Within SOGGA, Pb2Ga2O5 in Immm is found to have a mean atomic volume of 21.2 Å^3/atom.
Within r²SCAN, CaMnAu2 in Fm-3m is found to have a formation enthalpy of -0.50 eV per atom.
Within HSE06+D3, C8H8O2Se2 in P-1 is found to have a me* of 3.47 m_0.
MnNiSeS in Pmm2 was studied in r2SCAN+rVV10, where its density of states N(E) averaged over approximately EF ± 0.2 eV equals 0.472 states/eV per atom and its mean Fermi velocity ⟨vF⟩ equals 3.447 10⁵ m/s.
CoInAl4 in Pm was studied in r²SCAN, where its density of states N(E) averaged over approximately EF ± 0.2 eV equals 0.353 states/eV per atom.
ordered Ti2MnRh2AuAl1.5Ga0.5 in Fmm2 ([010] axis strained uniaxially by -1.5%) was studied in HSE, where its theoretical bandgap energy equals 0.00 eV.
Within r2SCANh, Sn3SSeTe in C2 (ordered, space group C2, 71% unlike pairs) (remark: doubtful: it includes the strain energy of another functional's geometry) is found to have a ΔE vs. Imm2 order of -5.904 meV atom⁻¹.
Within HSE, MoCr3Al2C2 in P3m1 (+1% (10-10) biaxial strain) is found to have a mean atomic volume of 11.4 Å^3/atom.
Within rVV10, C5H5NS3 in P-1 is found to have a crystallographic density Dx of 1.641 g/cm³, an average nearest-neighbour interatomic distance of 1.300 Å, an a of 6.264 Å, a unit-cell edge length b of 6.534 Å, a c-axis lattice parameter of 9.105 Å and an avg. 1NN shell distance (S site) of 1.607 Å.
Ti5C2N3 in Immm was studied in r²SCAN, where its formation enthalpy equals -1.62 eV per atom.
Within MN12-SX, LaYSi2O7 in C2 (ordered, space group C2, 100% unlike pairs) is found to have a theoretical bandgap energy of 6.05 eV.
Within HSE, cubic CaSiO3 perovskite in Pm-3m (at 9 gigapascals) is found to have a theoretical bandgap energy of 6.40 eV.
Within HSE, Cu3AsSe4 in Amm2 is found to have a theoretical bandgap energy of 0.00 eV. As measured, Cu3AsSe4 (I-42m) has a band gap of 0.88 eV (298 K).
NaLi3PtO4 in P1 (ordered, space group Cm, 54% unlike pairs) was studied in r²SCAN, where its density of states N(E) averaged over approximately EF ± 0.4 eV equals 0.603 states/eV per atom and its energy measured from that of the Cm ordering with an unlike-pair fraction of 58% equals 51.39 meV atom⁻¹.
Ni6CoSi7 in P4/mmm was studied in r²SCAN (remark: without LO-TO splitting), where its highest phonon wavenumber at q = 0 (without LO–TO splitting) equals 385 cm^-1.
Within DFT-LDA, ordered Cd0.8Zn0.2S in I-4m2 (-2.4% (001) biaxial strain) is found to have a mean atomic volume of 22.4 Å^3/atom.